Calculated properties

gas-phase dissociative ionization e⁻ + AlMeCl2 → AlMeCl⁺ + Cl + 2 e⁻ / ωB97M-V//ωB97X-D3(BJ) (remark: not checked against measurements) / thermochemical threshold at 0 K: 12.00 eV
gas-phase dissociative ionization e⁻ + Sn(CH2Ph)Cl3 → SnCl3 + CH2Ph⁺ + 2 e⁻ / B2GP-PLYP-D3(BJ)//ωB97X-D3(BJ) (remark: not checked against measurements) / thermochemical threshold at 0 K: 9.59 eV
ion-pair production in the gas phase (e + SiF(NH2) → Si(NH2)⁺ + F⁻ + e) / B2GP-PLYP-D3(BJ)//ωB97X-D3(BJ) (remark: not checked against measurements) / thermochemical threshold at 0 K: 9.71 eV
the gas-phase dissociative electron attachment e⁻ + Si2 → Si⁻ + Si, parent molecule: disilicon / r2SCAN-D4//ωB97X-D3(BJ) (remark: not checked against measurements) / thermochemical threshold at 0 K: 1.82 eV
gas-phase dissociative ionization e⁻ + TiCl3(OPh) → TiCl3 + OPh⁺ + 2 e⁻ / r2SCAN-D4//ωB97X-D3(BJ) (remark: not checked against measurements) / thermochemical threshold at 0 K: 12.19 eV
ion-pair production in the gas phase (e + SiF3O → SiOF2⁺ + F⁻ + e) / B2GP-PLYP-D3(BJ)//ωB97X-D3(BJ) (remark: not checked against measurements) / thermochemical threshold at 0 K: 12.41 eV
gas-phase dissociative ionization e⁻ + GeMe2(NMe2) → GeMe2⁺ + NMe2 + 2 e⁻ / PBE0-D3(BJ)//ωB97X-D3(BJ) (remark: not checked against measurements) / thermochemical threshold at 0 K: 9.76 eV
the gas-phase dissociative electron attachment e⁻ + HCS → CS + H⁻ / PBE0-D3(BJ)//ωB97X-D3(BJ) (remark: not checked against measurements) / thermochemical threshold at 0 K: 1.79 eV
gas-phase ion-pair formation e⁻ + MoF5(NHtBu) → MoF4(NHtBu)⁺ + F⁻ + e⁻ / B2GP-PLYP-D3(BJ)//ωB97X-D3(BJ) (remark: not checked against measurements) / thermochemical threshold at 0 K: 8.53 eV
gas-phase ion-pair formation e⁻ + PCl2(OiPr) → PCl(OiPr)⁺ + Cl⁻ + e⁻ / ωB97M-V//ωB97X-D3(BJ) (remark: not checked against measurements) / thermochemical threshold at 0 K: 7.17 eV
gas-phase ion-pair formation e⁻ + MoEtCl3 → MoCl3⁻ + C2H5⁺ + e⁻ / B2GP-PLYP-D3(BJ)//ωB97X-D3(BJ) (remark: not checked against measurements) / thermochemical threshold at 0 K: 7.98 eV
dissociative electron attachment to gas-phase Rh(OAc) giving Rh⁻ + OAc / B2GP-PLYP-D3(BJ)//ωB97X-D3(BJ) (remark: not checked against measurements; an atom's spin-orbit lowering may be too small) / thermochemical threshold at 0 K: 2.57 eV